Relaxed structures from a DFT study of Lu on Hf's site next to Ti on Hf's site in HfO2 (P21/c)

They can include metastable forms and reference structures, such as a clean host or a free molecule. Learned potentials proposed many of the starting structures, and made any amorphous part.

A periodic cell (Hf46LuO96Ti, charge +1, net moment 2 μB), relaxed in HSE06:
144
Lattice="-4.2463 10.3485 -5.2284 4.2463 10.3485 5.2284 11.134 -5.1742 -5.2284" pbc="T T T"
Hf 7.778 7.554 -8.913
O 6.177 6.444 -7.998
O 6.659 3.816 -7.801
O 6.688 9.097 -7.725
O 8.677 1.705 -7.008
O 3.41 6.885 -7.049
O 8.556 6.924 -7.027
Hf 5.093 2.789 -6.762
Hf 5.131 7.967 -6.753
Hf -0.019 7.973 -6.742
Lu 7.342 5.303 -6.38
Hf 7.273 0.132 -6.281
Hf 2.214 5.389 -6.319
Hf 2.208 10.564 -6.317
Hf 7.349 10.566 -6.32
O 9.052 -0.835 -6.065
O 9.189 4.039 -6.019
O 3.934 4.303 -6.038
O -1.211 9.451 -5.991
O 3.921 9.462 -6.025
O 9.082 9.498 -6.034
O 10.908 -3.838 -5.353
O 10.902 1.419 -5.398
O 5.774 11.692 -5.353
O 5.745 1.302 -5.349
O 0.639 6.504 -5.339
O 5.781 6.54 -5.273
O 10.879 6.47 -5.338
O 0.638 11.68 -5.344
O 10.904 11.682 -5.333
O 6.204 3.796 -5.097
O 1.115 9.023 -5.089
O 6.242 9.05 -5.117
O 8.088 0.925 -4.48
O 2.95 6.051 -4.432
O 8.213 6.054 -4.399
O -2.181 11.21 -4.408
O 2.963 11.248 -4.447
O 8.094 11.216 -4.421
Hf 9.792 -0.191 -4.155
Hf 4.65 10.145 -4.154
Hf 9.963 4.866 -4.127
Hf 4.668 4.96 -4.144
Hf -0.467 10.125 -4.12
Hf 9.805 10.125 -4.148
Hf 9.794 15.305 -4.15
Hf 12.063 2.344 -3.713
Hf 6.877 2.374 -3.702
Hf 1.768 7.537 -3.699
Hf 12.041 7.542 -3.691
Hf 6.815 7.606 -3.683
Hf 1.773 12.728 -3.702
Hf 6.892 12.717 -3.708
Hf 12.033 12.761 -3.744
O 8.612 8.58 -3.466
O 8.608 -1.674 -3.42
O 3.487 3.46 -3.416
O 8.575 3.567 -3.402
O 3.481 8.65 -3.402
O -1.625 13.807 -3.421
O 3.485 13.827 -3.401
O 8.591 13.813 -3.417
O -1.602 8.617 -3.332
O 10.456 1.262 -2.754
O 5.329 1.252 -2.734
O 0.189 6.444 -2.723
O 5.306 6.426 -2.706
O 10.487 6.378 -2.724
O 0.223 11.592 -2.725
O 5.327 11.594 -2.728
O 10.557 11.568 -2.7
O 5.332 16.778 -2.723
O 5.797 -1.26 -2.494
O 0.682 3.923 -2.503
O 5.798 3.916 -2.493
O 10.957 3.884 -2.51
O 10.896 9.046 -2.495
O 5.811 9.074 -2.509
O 0.69 14.272 -2.498
O 5.809 14.261 -2.504
O 0.656 9.062 -2.444
O 7.643 6.833 -1.875
O 2.522 1.699 -1.822
O 7.662 1.696 -1.844
O 12.78 1.708 -1.819
O 2.515 6.887 -1.813
O 12.772 6.9 -1.798
O 7.651 12.033 -1.829
O 2.528 12.069 -1.817
O 2.512 17.226 -1.797
Hf -0.885 2.801 -1.529
Hf 4.222 2.806 -1.524
Hf 9.352 2.807 -1.526
Hf 9.335 7.93 -1.546
Ti -0.76 8.047 -1.516
Hf 4.219 7.968 -1.517
Hf -0.891 13.15 -1.532
Hf 4.238 13.16 -1.524
Hf 1.337 0.22 -1.087
Hf 1.317 5.403 -1.1
Hf 6.445 5.375 -1.077
Hf 11.596 5.389 -1.074
Hf 1.363 10.574 -1.089
Hf 6.456 10.558 -1.085
Hf 1.334 15.724 -1.077
O 3.044 4.301 -0.805
O 8.16 4.276 -0.778
O 13.312 4.3 -0.806
O 8.17 9.432 -0.807
O 3.073 9.491 -0.805
O 3.051 14.653 -0.783
O 4.883 6.504 -0.102
O 10.011 6.511 -0.116
O 4.896 11.68 -0.115
O 5.361 3.845 0.118
O 10.488 3.85 0.102
O 0.214 3.866 0.115
O 0.35 9.011 0.108
O 5.372 9.012 0.112
O 10.498 9.021 0.114
O 0.245 14.178 0.126
O 5.372 14.193 0.112
O 0.252 19.366 0.093
O 2.066 6.023 0.795
O 7.214 6.071 0.785
O 12.326 6.051 0.796
O 2.078 11.222 0.803
O 7.204 11.219 0.787
O 2.071 16.387 0.862
Hf 3.794 4.954 1.085
Hf 8.917 4.96 1.089
Hf 3.807 10.136 1.088
Hf 8.902 10.125 1.094
Hf 3.805 15.31 1.1
Hf 6.016 7.543 1.535
Hf 11.153 7.545 1.542
Hf 6.022 12.723 1.523
O 2.634 8.625 1.806
O 7.725 8.642 1.836
O 2.616 13.804 1.816
O 4.448 6.427 2.507
O 4.446 11.614 2.498
O 4.933 9.1 2.725
Hf 3.362 7.972 3.69

A periodic cell (Hf46LuO96Ti, net moment 1 μB), relaxed in HSE06:
144
Lattice="-4.2463 10.3485 -5.2284 4.2463 10.3485 5.2284 11.134 -5.1742 -5.2284" pbc="T T T"
Hf 7.784 7.552 -8.924
O 6.173 6.455 -8.008
O 6.66 3.828 -7.79
O 6.687 9.1 -7.733
O 8.568 6.92 -7.094
O 8.673 1.718 -6.997
O 3.4 6.884 -7.05
Hf 5.099 2.795 -6.756
Hf 5.133 7.963 -6.753
Hf -0.02 7.971 -6.741
Hf 7.275 0.136 -6.278
Lu 7.347 5.342 -6.336
Hf 2.212 5.388 -6.316
Hf 2.214 10.557 -6.302
Hf 7.35 10.561 -6.321
O 9.055 -0.832 -6.068
O 9.156 4.044 -6.029
O 3.92 4.295 -6.035
O -1.211 9.452 -5.998
O 3.928 9.454 -6.018
O 9.077 9.487 -6.025
O 10.906 -3.836 -5.362
O 10.894 1.432 -5.395
O 5.779 11.674 -5.351
O 5.744 1.295 -5.347
O 0.633 6.503 -5.337
O 5.724 6.53 -5.301
O 10.896 6.495 -5.345
O 0.643 11.68 -5.34
O 10.905 11.696 -5.336
O 6.186 3.778 -5.093
O 1.109 9.019 -5.084
O 6.266 9.021 -5.121
O 8.077 0.899 -4.468
O 2.941 6.042 -4.428
O 8.149 6.044 -4.399
O -2.171 11.218 -4.435
O 2.967 11.229 -4.429
O 8.106 11.237 -4.435
Hf 9.793 -0.196 -4.151
Hf 9.82 4.933 -4.128
Hf 4.675 4.962 -4.145
Hf -0.47 10.125 -4.121
Hf 4.68 10.119 -4.146
Hf 9.806 10.128 -4.137
Hf 9.793 15.31 -4.142
Hf 6.882 2.368 -3.693
Hf 12.03 2.381 -3.717
Hf 1.767 7.533 -3.692
Hf 6.911 7.511 -3.724
Hf 12.029 7.539 -3.698
Hf 1.776 12.719 -3.701
Hf 6.896 12.715 -3.708
Hf 12.03 12.774 -3.737
O 8.605 -1.678 -3.425
O 3.486 3.462 -3.411
O 8.6 3.467 -3.396
O 3.477 8.644 -3.405
O 8.614 8.642 -3.412
O -1.628 13.829 -3.432
O 3.488 13.818 -3.406
O 8.59 13.822 -3.41
O -1.605 8.625 -3.335
O 10.457 1.258 -2.752
O 5.323 1.25 -2.724
O 0.187 6.444 -2.718
O 5.329 6.419 -2.715
O 10.467 6.406 -2.721
O 0.222 11.588 -2.729
O 5.329 11.6 -2.732
O 10.557 11.577 -2.697
O 5.324 16.776 -2.722
O 5.796 -1.262 -2.487
O 0.68 3.926 -2.504
O 5.802 3.912 -2.487
O 10.931 3.909 -2.504
O 5.808 9.083 -2.509
O 10.919 9.056 -2.488
O 0.686 14.273 -2.496
O 5.805 14.263 -2.501
O 0.653 9.061 -2.438
O 2.522 1.705 -1.822
O 7.65 1.688 -1.819
O 12.772 1.713 -1.826
O 2.525 6.884 -1.819
O 7.638 6.87 -1.819
O 12.77 6.894 -1.804
O 7.655 12.03 -1.831
O 2.522 12.071 -1.811
O 2.506 17.23 -1.793
Hf -0.888 2.804 -1.535
Hf 4.226 2.809 -1.521
Hf 9.353 2.797 -1.529
Hf 4.241 7.975 -1.533
Hf 9.335 7.951 -1.533
Ti -0.766 8.065 -1.494
Hf -0.899 13.147 -1.539
Hf 4.233 13.156 -1.525
Hf 1.335 0.223 -1.094
Hf 1.316 5.415 -1.096
Hf 6.452 5.382 -1.081
Hf 11.585 5.388 -1.083
Hf 1.348 10.571 -1.075
Hf 6.457 10.551 -1.095
Hf 1.326 15.725 -1.074
O 3.041 4.308 -0.807
O 8.168 4.286 -0.788
O 13.305 4.3 -0.801
O 3.068 9.481 -0.802
O 8.173 9.451 -0.785
O 3.049 14.658 -0.785
O 4.887 6.508 -0.109
O 10.011 6.508 -0.109
O 4.896 11.678 -0.121
O 5.358 3.845 0.12
O 10.488 3.843 0.109
O 0.213 3.875 0.107
O 0.297 9.039 0.107
O 5.375 9.012 0.113
O 10.497 9.019 0.118
O 0.245 14.195 0.132
O 5.364 14.192 0.113
O 0.251 19.376 0.096
O 2.059 6.052 0.79
O 7.205 6.055 0.803
O 12.323 6.052 0.796
O 2.087 11.228 0.803
O 7.2 11.221 0.795
O 2.067 16.393 0.868
Hf 3.788 4.967 1.08
Hf 8.918 4.957 1.089
Hf 3.805 10.135 1.082
Hf 8.9 10.132 1.101
Hf 3.799 15.313 1.102
Hf 6.015 7.541 1.534
Hf 11.15 7.541 1.543
Hf 6.024 12.726 1.522
O 2.617 8.64 1.809
O 7.725 8.637 1.836
O 2.614 13.802 1.812
O 4.443 6.431 2.504
O 4.449 11.614 2.493
O 4.926 9.098 2.722
Hf 3.349 7.977 3.688

A periodic cell (Hf46LuO96Ti, charge -1), relaxed in HSE06:
144
Lattice="-4.2463 10.3485 -5.2284 4.2463 10.3485 5.2284 11.134 -5.1742 -5.2284" pbc="T T T"
Hf 7.787 7.55 -8.922
O 6.174 6.462 -8.005
O 6.642 3.845 -7.789
O 6.687 9.104 -7.73
O 8.562 6.936 -7.088
O 8.595 1.718 -7.044
O 3.398 6.884 -7.047
Hf 5.103 2.8 -6.756
Hf -0.017 7.975 -6.751
Hf 5.132 7.962 -6.751
Hf 7.351 0.215 -6.316
Lu 7.352 5.348 -6.329
Hf 2.21 5.392 -6.314
Hf 2.214 10.562 -6.304
Hf 7.348 10.569 -6.323
O 9.054 -0.88 -6.026
O 9.2 4.143 -6.026
O 3.916 4.296 -6.029
O -1.207 9.446 -5.995
O 3.927 9.457 -6.017
O 9.07 9.489 -6.03
O 10.911 -3.84 -5.357
O 5.764 1.303 -5.355
O 10.864 1.423 -5.405
O 0.633 6.508 -5.351
O 5.772 11.677 -5.351
O 5.72 6.532 -5.296
O 10.897 6.511 -5.341
O 0.639 11.678 -5.336
O 10.896 11.684 -5.342
O 6.186 3.786 -5.09
O 1.112 9.021 -5.088
O 6.264 9.023 -5.117
O 8.079 0.885 -4.441
O 2.937 6.046 -4.426
O 8.144 6.054 -4.387
O -2.17 11.209 -4.423
O 2.965 11.228 -4.433
O 8.094 11.236 -4.434
Hf 9.797 -0.201 -4.146
Hf 9.833 4.942 -4.122
Hf 4.671 4.967 -4.144
Hf -0.459 10.116 -4.11
Hf 4.677 10.117 -4.145
Hf 9.803 10.128 -4.142
Hf 9.802 15.303 -4.136
Hf 6.889 2.369 -3.698
Hf 12.022 2.395 -3.724
Hf 1.747 7.539 -3.679
Hf 6.917 7.515 -3.715
Hf 12.034 7.544 -3.703
Hf 1.77 12.714 -3.696
Hf 6.892 12.717 -3.703
Hf 12.023 12.721 -3.703
O 8.606 -1.682 -3.406
O 3.484 3.464 -3.406
O 8.607 3.465 -3.404
O -1.636 8.615 -3.358
O 3.471 8.648 -3.401
O 8.619 8.646 -3.407
O -1.628 13.832 -3.436
O 3.484 13.81 -3.414
O 8.575 13.832 -3.406
O 5.325 1.254 -2.727
O 10.457 1.265 -2.747
O 0.205 6.407 -2.746
O 5.333 6.424 -2.713
O 10.476 6.424 -2.719
O 0.21 11.584 -2.728
O 5.325 11.598 -2.733
O 10.489 11.582 -2.721
O 5.329 16.78 -2.73
O 5.799 -1.257 -2.489
O 0.68 3.908 -2.496
O 5.802 3.917 -2.487
O 10.921 3.915 -2.474
O 5.805 9.087 -2.505
O 10.938 9.082 -2.492
O 0.683 14.268 -2.506
O 5.793 14.264 -2.495
O 0.609 9.039 -2.448
O 2.524 1.699 -1.815
O 7.644 1.698 -1.814
O 12.772 1.717 -1.822
O 2.527 6.882 -1.82
O 7.645 6.885 -1.807
O 12.784 6.878 -1.817
O 2.513 12.048 -1.819
O 7.646 12.041 -1.826
O 2.518 17.227 -1.821
Ti -0.993 7.987 -1.562
Hf -0.886 2.803 -1.526
Hf 4.223 2.814 -1.52
Hf 9.352 2.801 -1.525
Hf 4.236 7.979 -1.533
Hf 9.361 7.975 -1.527
Hf 4.22 13.141 -1.528
Hf -0.896 13.152 -1.538
Hf 1.337 0.211 -1.084
Hf 1.296 5.427 -1.102
Hf 6.457 5.391 -1.084
Hf 11.59 5.394 -1.078
Hf 1.309 10.528 -1.074
Hf 6.458 10.556 -1.091
Hf 1.331 15.733 -1.088
O 3.036 4.313 -0.81
O 8.169 4.293 -0.791
O 13.303 4.295 -0.792
O 3.057 9.473 -0.798
O 8.173 9.46 -0.79
O 3.045 14.641 -0.802
O 4.889 6.513 -0.111
O 10.013 6.506 -0.112
O 4.897 11.678 -0.12
O 5.355 3.847 0.116
O 10.482 3.844 0.122
O 0.228 3.872 0.113
O 5.371 9.019 0.113
O 10.498 9.019 0.115
O 0.244 14.198 0.123
O 5.359 14.189 0.117
O 0.248 19.366 0.104
O 0.333 9.082 0.191
O 2.054 6.066 0.782
O 7.204 6.053 0.801
O 12.331 6.06 0.795
O 2.1 11.248 0.791
O 7.209 11.228 0.792
O 2.078 16.397 0.791
Hf 3.78 4.97 1.071
Hf 8.918 4.958 1.092
Hf 3.795 10.137 1.082
Hf 8.922 10.135 1.086
Hf 3.793 15.309 1.09
Hf 6.018 7.548 1.529
Hf 11.155 7.551 1.534
Hf 6.022 12.723 1.528
O 2.623 8.642 1.821
O 7.731 8.645 1.825
O 2.607 13.819 1.823
O 4.444 6.433 2.498
O 4.454 11.604 2.494
O 4.934 9.093 2.727
Hf 3.352 7.977 3.697

A periodic cell (Hf46LuO96Ti, charge +1, net moment 2 μB), relaxed in DD-r2SCAN (22% exact exchange):
144
Lattice="-4.2408 10.328 -5.2028 4.2408 10.328 5.2028 11.0645 -5.164 -5.2028" pbc="T T T"
Hf 7.713 7.544 -8.871
O 6.117 6.43 -7.954
O 6.614 3.811 -7.765
O 6.638 9.085 -7.693
O 8.605 1.718 -6.959
O 3.359 6.893 -6.997
O 8.475 6.936 -6.975
Hf 5.054 2.783 -6.728
Hf 5.088 7.95 -6.72
Hf -0.036 7.956 -6.709
Lu 7.292 5.292 -6.354
Hf 7.216 0.129 -6.251
Hf 2.185 5.377 -6.287
Hf 2.177 10.541 -6.286
Hf 7.293 10.543 -6.289
O 9.005 -0.807 -6.057
O 9.136 4.049 -6
O 3.915 4.318 -6.027
O -1.208 9.456 -5.981
O 3.898 9.464 -6.012
O 9.035 9.504 -6.025
O 10.826 1.419 -5.362
O 10.831 -3.827 -5.322
O 5.698 1.305 -5.318
O 0.615 6.495 -5.306
O 10.802 6.459 -5.308
O 0.612 11.661 -5.312
O 5.723 11.671 -5.32
O 10.828 11.662 -5.303
O 5.736 6.53 -5.245
O 6.17 3.791 -5.075
O 1.101 9.004 -5.07
O 6.202 9.032 -5.097
O 8.023 0.907 -4.441
O 2.91 6.021 -4.392
O 8.148 6.024 -4.36
O -2.199 11.169 -4.369
O 2.918 11.205 -4.404
O 8.025 11.173 -4.379
Hf 9.733 -0.184 -4.135
Hf 9.91 4.853 -4.109
Hf 4.637 4.956 -4.124
Hf -0.475 10.112 -4.102
Hf 4.616 10.132 -4.132
Hf 9.746 10.109 -4.127
Hf 9.736 15.28 -4.13
Hf 11.995 2.341 -3.693
Hf 6.834 2.375 -3.681
Hf 1.747 7.528 -3.681
Hf 11.968 7.531 -3.674
Hf 6.767 7.6 -3.665
Hf 1.751 12.71 -3.683
Hf 6.847 12.697 -3.689
Hf 11.964 12.739 -3.731
O 8.576 8.538 -3.472
O 8.569 -1.688 -3.422
O 3.475 3.435 -3.417
O 8.534 3.547 -3.392
O 3.469 8.613 -3.403
O -1.611 13.758 -3.425
O 3.473 13.78 -3.4
O 8.557 13.765 -3.42
O -1.591 8.586 -3.333
O 5.289 1.251 -2.715
O 10.39 1.26 -2.734
O 0.169 6.437 -2.701
O 5.267 6.414 -2.689
O 10.419 6.363 -2.706
O 10.491 11.547 -2.683
O 0.208 11.57 -2.707
O 5.285 11.573 -2.708
O 5.292 16.745 -2.703
O 5.767 -1.252 -2.486
O 0.676 3.922 -2.496
O 5.769 3.915 -2.484
O 10.907 3.878 -2.503
O 10.84 9.033 -2.489
O 5.78 9.064 -2.501
O 0.684 14.248 -2.49
O 5.781 14.238 -2.496
O 0.656 9.051 -2.44
O 2.489 1.721 -1.794
O 7.605 1.713 -1.814
O 12.697 1.728 -1.79
O 7.583 6.846 -1.843
O 2.48 6.897 -1.783
O 12.687 6.912 -1.77
O 7.593 12.034 -1.8
O 2.494 12.072 -1.786
O 2.478 17.216 -1.769
Hf -0.886 2.795 -1.521
Hf 4.199 2.8 -1.516
Hf 9.303 2.801 -1.516
Hf 9.285 7.911 -1.538
Ti -0.749 8.033 -1.509
Hf 4.194 7.952 -1.507
Hf -0.891 13.121 -1.524
Hf 4.216 13.133 -1.515
Hf 1.324 0.22 -1.083
Hf 1.305 5.39 -1.093
Hf 6.409 5.365 -1.07
Hf 11.535 5.377 -1.069
Hf 6.42 10.537 -1.079
Hf 1.354 10.555 -1.086
Hf 1.323 15.691 -1.072
O 3.041 4.316 -0.819
O 8.131 4.29 -0.787
O 13.26 4.316 -0.823
O 8.143 9.438 -0.823
O 3.072 9.497 -0.82
O 3.049 14.648 -0.797
O 4.852 6.495 -0.097
O 9.955 6.501 -0.109
O 4.864 11.662 -0.108
O 5.341 3.837 0.113
O 10.445 3.841 0.097
O 0.219 3.857 0.108
O 0.358 8.988 0.098
O 5.352 8.994 0.106
O 10.451 9.001 0.109
O 0.249 14.148 0.12
O 5.352 14.166 0.106
O 0.257 19.326 0.086
O 2.041 5.988 0.812
O 7.165 6.039 0.804
O 12.253 6.02 0.811
O 2.053 11.177 0.82
O 7.156 11.18 0.803
O 2.047 16.335 0.876
Hf 3.781 4.949 1.082
Hf 8.878 4.955 1.085
Hf 3.793 10.122 1.084
Hf 8.863 10.111 1.09
Hf 3.788 15.287 1.095
Hf 5.988 7.534 1.528
Hf 11.101 7.535 1.535
Hf 5.995 12.705 1.516
O 2.644 8.585 1.776
O 7.707 8.606 1.808
O 2.622 13.755 1.787
O 4.427 6.414 2.5
O 4.425 11.591 2.491
O 4.923 9.088 2.706
Hf 3.358 7.955 3.672

A periodic cell (Hf46LuO96Ti, net moment 1 μB), relaxed in DD-r2SCAN (22% exact exchange):
144
Lattice="-4.2408 10.328 -5.2028 4.2408 10.328 5.2028 11.0645 -5.164 -5.2028" pbc="T T T"
Hf 7.718 7.541 -8.882
O 6.114 6.441 -7.964
O 6.616 3.823 -7.755
O 6.638 9.086 -7.703
O 3.35 6.892 -6.999
O 8.489 6.931 -7.04
O 8.602 1.73 -6.949
Hf 5.059 2.788 -6.724
Hf 5.091 7.945 -6.722
Hf -0.037 7.954 -6.709
Lu 7.295 5.33 -6.306
Hf 2.182 5.376 -6.285
Hf 2.183 10.534 -6.272
Hf 7.295 10.538 -6.291
Hf 7.219 0.132 -6.249
O 9.01 -0.803 -6.062
O 9.105 4.057 -6.014
O 3.899 4.308 -6.025
O -1.207 9.457 -5.99
O 3.905 9.456 -6.007
O 9.031 9.492 -6.016
O 10.819 1.432 -5.36
O 10.83 -3.825 -5.331
O 5.697 1.296 -5.317
O 0.609 6.494 -5.305
O 5.676 6.52 -5.274
O 10.821 6.484 -5.316
O 0.618 11.66 -5.31
O 5.729 11.654 -5.32
O 10.83 11.676 -5.307
O 6.149 3.77 -5.073
O 1.095 9 -5.066
O 6.227 9.003 -5.103
O 8.011 0.878 -4.428
O 2.901 6.012 -4.389
O 8.082 6.014 -4.361
O -2.189 11.177 -4.395
O 2.925 11.187 -4.389
O 8.04 11.195 -4.395
Hf 9.735 -0.189 -4.133
Hf 9.76 4.926 -4.111
Hf 4.643 4.956 -4.126
Hf -0.477 10.111 -4.103
Hf 4.647 10.104 -4.126
Hf 9.749 10.114 -4.117
Hf 9.736 15.285 -4.123
Hf 6.837 2.368 -3.675
Hf 11.96 2.38 -3.698
Hf 1.747 7.523 -3.675
Hf 6.864 7.502 -3.707
Hf 11.958 7.528 -3.681
Hf 1.755 12.7 -3.684
Hf 6.85 12.695 -3.69
Hf 11.962 12.753 -3.726
O 8.567 -1.692 -3.429
O 3.474 3.437 -3.413
O 8.562 3.442 -3.394
O 3.465 8.608 -3.407
O 8.577 8.607 -3.415
O -1.613 13.778 -3.437
O 3.476 13.772 -3.408
O 8.555 13.775 -3.413
O -1.593 8.592 -3.338
O 5.283 1.248 -2.706
O 10.391 1.255 -2.732
O 0.167 6.438 -2.696
O 5.289 6.407 -2.699
O 10.401 6.394 -2.705
O 0.207 11.566 -2.712
O 5.288 11.577 -2.714
O 10.492 11.556 -2.681
O 5.284 16.743 -2.703
O 5.767 -1.255 -2.481
O 0.675 3.925 -2.498
O 5.773 3.909 -2.481
O 10.878 3.905 -2.499
O 10.864 9.043 -2.482
O 5.78 9.069 -2.503
O 0.682 14.249 -2.49
O 5.777 14.239 -2.494
O 0.653 9.05 -2.435
O 2.489 1.726 -1.795
O 7.593 1.706 -1.79
O 12.69 1.733 -1.798
O 2.492 6.893 -1.792
O 7.58 6.88 -1.793
O 12.688 6.905 -1.777
O 7.599 12.029 -1.805
O 2.49 12.072 -1.784
O 2.474 17.219 -1.767
Hf -0.888 2.798 -1.528
Hf 4.203 2.802 -1.514
Hf 9.305 2.79 -1.521
Hf 9.287 7.933 -1.527
Hf 4.218 7.957 -1.527
Ti -0.755 8.052 -1.487
Hf -0.897 13.119 -1.532
Hf 4.212 13.129 -1.518
Hf 1.324 0.223 -1.091
Hf 1.305 5.402 -1.091
Hf 6.416 5.37 -1.077
Hf 11.524 5.376 -1.079
Hf 6.421 10.529 -1.091
Hf 1.34 10.551 -1.072
Hf 1.316 15.693 -1.071
O 3.038 4.323 -0.822
O 8.14 4.3 -0.802
O 13.253 4.315 -0.818
O 3.067 9.486 -0.818
O 8.146 9.455 -0.8
O 3.046 14.652 -0.8
O 4.857 6.499 -0.105
O 9.955 6.498 -0.104
O 4.866 11.66 -0.116
O 5.339 3.837 0.113
O 10.444 3.834 0.102
O 0.218 3.866 0.1
O 0.305 9.017 0.097
O 5.356 8.994 0.106
O 10.451 8.998 0.112
O 0.25 14.165 0.125
O 5.344 14.164 0.106
O 0.256 19.337 0.087
O 2.036 6.019 0.806
O 7.158 6.024 0.816
O 12.252 6.02 0.809
O 2.065 11.186 0.817
O 7.152 11.181 0.81
O 2.044 16.341 0.879
Hf 3.774 4.961 1.074
Hf 8.88 4.952 1.083
Hf 3.792 10.12 1.076
Hf 8.861 10.116 1.096
Hf 3.783 15.289 1.096
Hf 5.989 7.531 1.525
Hf 11.1 7.531 1.534
Hf 5.997 12.707 1.513
O 2.626 8.602 1.78
O 7.707 8.601 1.808
O 2.621 13.755 1.783
O 4.423 6.418 2.495
O 4.428 11.592 2.485
O 4.917 9.085 2.702
Hf 3.346 7.96 3.669

A periodic cell (Hf46LuO96Ti, charge -1), relaxed in DD-r2SCAN (22% exact exchange):
144
Lattice="-4.2408 10.328 -5.2028 4.2408 10.328 5.2028 11.0645 -5.164 -5.2028" pbc="T T T"
Hf 7.721 7.539 -8.878
O 6.114 6.448 -7.96
O 6.594 3.841 -7.754
O 6.638 9.09 -7.698
O 8.522 1.735 -6.991
O 3.347 6.891 -6.995
O 8.482 6.947 -7.031
Hf 5.061 2.792 -6.722
Hf 5.088 7.944 -6.718
Hf -0.034 7.957 -6.717
Hf 7.297 0.213 -6.285
Lu 7.297 5.336 -6.299
Hf 2.179 5.379 -6.282
Hf 2.182 10.538 -6.273
Hf 7.293 10.545 -6.291
O 9.007 -0.858 -6.014
O 9.147 4.159 -6.015
O 3.893 4.308 -6.017
O -1.204 9.449 -5.984
O 3.904 9.459 -6.005
O 9.025 9.493 -6.019
O 10.787 1.417 -5.369
O 10.835 -3.831 -5.325
O 5.715 1.304 -5.323
O 0.608 6.498 -5.316
O 5.671 6.523 -5.266
O 10.822 6.497 -5.311
O 0.613 11.657 -5.305
O 5.721 11.656 -5.318
O 10.822 11.664 -5.31
O 6.147 3.777 -5.069
O 1.099 9.001 -5.07
O 6.225 9.004 -5.097
O 8.014 0.864 -4.401
O 2.896 6.015 -4.385
O -2.188 11.166 -4.381
O 2.923 11.186 -4.392
O 8.028 11.193 -4.394
O 8.076 6.022 -4.347
Hf 9.74 -0.196 -4.126
Hf 9.772 4.934 -4.106
Hf 4.638 4.961 -4.123
Hf -0.467 10.1 -4.091
Hf 4.643 10.101 -4.124
Hf 9.746 10.113 -4.121
Hf 9.745 15.277 -4.116
Hf 6.843 2.368 -3.68
Hf 11.95 2.392 -3.704
Hf 1.726 7.529 -3.66
Hf 6.87 7.505 -3.697
Hf 11.962 7.532 -3.685
Hf 1.749 12.694 -3.678
Hf 6.846 12.696 -3.685
Hf 11.956 12.701 -3.683
O 8.568 -1.697 -3.407
O 3.471 3.438 -3.407
O 8.568 3.439 -3.402
O -1.62 8.579 -3.358
O 3.459 8.611 -3.402
O 8.582 8.61 -3.409
O -1.613 13.78 -3.439
O 3.472 13.763 -3.415
O 8.539 13.784 -3.408
O 5.284 1.251 -2.708
O 10.391 1.261 -2.726
O 0.185 6.4 -2.721
O 5.293 6.41 -2.695
O 10.41 6.41 -2.701
O 0.194 11.562 -2.709
O 5.284 11.574 -2.713
O 10.424 11.561 -2.702
O 5.288 16.746 -2.711
O 5.77 -1.251 -2.482
O 0.676 3.906 -2.489
O 5.772 3.912 -2.48
O 10.869 3.91 -2.471
O 5.777 9.072 -2.498
O 10.884 9.068 -2.486
O 0.68 14.244 -2.498
O 5.764 14.239 -2.488
O 0.612 9.027 -2.445
O 2.491 1.717 -1.787
O 7.587 1.716 -1.785
O 12.689 1.735 -1.794
O 2.495 6.889 -1.791
O 7.588 6.894 -1.78
O 12.701 6.886 -1.79
O 2.481 12.047 -1.791
O 7.589 12.039 -1.799
O 2.486 17.214 -1.793
Hf -0.884 2.795 -1.518
Hf 4.2 2.806 -1.512
Hf 9.304 2.792 -1.517
Ti -0.982 7.969 -1.548
Hf 4.213 7.96 -1.525
Hf 9.313 7.957 -1.52
Hf -0.894 13.123 -1.529
Hf 4.197 13.114 -1.519
Hf 1.325 0.209 -1.079
Hf 1.286 5.412 -1.095
Hf 6.422 5.378 -1.079
Hf 11.528 5.38 -1.074
Hf 1.3 10.506 -1.071
Hf 6.423 10.533 -1.086
Hf 1.32 15.7 -1.082
O 3.033 4.325 -0.823
O 8.142 4.305 -0.804
O 13.25 4.308 -0.807
O 3.055 9.476 -0.813
O 8.145 9.463 -0.805
O 3.043 14.635 -0.816
O 4.859 6.502 -0.105
O 9.957 6.496 -0.106
O 4.866 11.657 -0.113
O 5.336 3.838 0.111
O 10.439 3.835 0.115
O 0.235 3.86 0.108
O 5.351 8.999 0.108
O 10.454 8.999 0.109
O 0.249 14.167 0.116
O 5.339 14.16 0.111
O 0.254 19.325 0.099
O 0.329 9.049 0.172
O 2.031 6.031 0.799
O 7.157 6.021 0.816
O 12.259 6.028 0.808
O 2.075 11.202 0.807
O 7.162 11.186 0.807
O 2.055 16.344 0.807
Hf 3.767 4.964 1.067
Hf 8.879 4.952 1.087
Hf 3.781 10.12 1.078
Hf 8.883 10.118 1.081
Hf 3.779 15.284 1.087
Hf 5.991 7.536 1.521
Hf 11.103 7.54 1.525
Hf 5.996 12.701 1.52
O 2.628 8.604 1.793
O 7.713 8.608 1.798
O 2.615 13.771 1.796
O 4.423 6.419 2.491
O 4.432 11.58 2.487
O 4.923 9.078 2.709
Hf 3.348 7.958 3.68
